Simulation summary

orthorhombic Na₂CuPdF₈ (Cmmm, #65) by r²SCAN → computed band-gap energy 1.4 eV
Ba2BiAs (Cmcm) by r2SCAN+rVV10 → computed band-gap energy 0.0 eV
cubic Ca₁₂Ni₆Ga (Im-3, #204) by r²SCAN → computed band-gap energy 0.0 eV
orthorhombic Sr₂SnS₄ (Cmmm, #65) by HSE06 → computed band-gap energy 1.8 eV
tetragonal SnGe₃ (P-4m2, #115) by HSE06 → computed band-gap energy 0.0 eV
Ba2Cd2Sb3 (C2/m) by HSE06 → computed band-gap energy 0.5 eV
TlYMgCl6 (P-31c) by HSE06 → computed band-gap energy 5.4 eV
Y3Te2S2 (C2/m) by r2SCAN+rVV10 → computed band-gap energy 0.0 eV
trigonal CoPtIrO₆ (P-31c, #163) by r2SCAN+U → computed band-gap energy 0.0 eV
triclinic Y₆Cu₁₁O₂₄ (P-1, #2) by HSE06 → computed band-gap energy 1.2 eV
antifluorite K2PtCl6 (Fm-3m) by GW (G₀W₀@r2SCAN) → computed band-gap energy 4.2 eV
MnHAsO4·H2O (P21) by HSE06 → computed band-gap energy 3.8 eV